Calculated properties

α-cristobalite SiO₂(101) with single silanols (one OH per surface Si) at 4.9 per nm², reaction O-HfCl3* + H2O → O-HfCl2(OH)* + HCl (co-reactant's ligand exchange; following O-H* + HfCl4 → O-HfCl3* + HCl; the grafted Hf is bonded to one O and one OH of the surface), lateral cell area of 1.63 nm² by rev-vdW-DF2//r2SCAN+rVV10 (remark: r2SCAN+rVV10 missed its lab check on barriers) -> activation barrier from the adsorbed state 0.95 eV, transition state energy with respect to the isolated reactants 0.02 eV, reverse barrier height with respect to the products in their adsorbed state 0.00 eV, overall reaction barrier, maximum energy rise from any state to a subsequent state, including product desorption 1.16 eV
clean Si(001)-2×1, with one Ge atom in the nearest like top site that isn't bonded to the site, reaction BH3(g) → BH2* + H* (dissociative adsorption) at the two atoms of one dimer (bare Si and bare Si), 2.36 nm² cell by r2SCAN+rVV10 (remark: this method missed its lab check on barriers) -> activation barrier from the adsorbed state 0.08 eV, transition state energy with respect to the isolated reactants -2.10 eV, ΔE‡_rev 0.03 eV
otherwise H-terminated Si(001)-(2×1) with nonrebonded SB steps, reaction Si2H5* + H* → SiH2* + SiH4(g) (elimination from an adsorbed fragment; the group's SiH3 leaves with the other site's H) at two neighbouring atoms of a step's edge (Si-Si2H5 and Si-H), lateral cell area of 4.73 nm² by HSE06-D3(BJ)//r2SCAN+rVV10 (remark: not checked against measurements) -> forward activation energy 2.63 eV, reverse barrier height with respect to the products in their adsorbed state 0.20 eV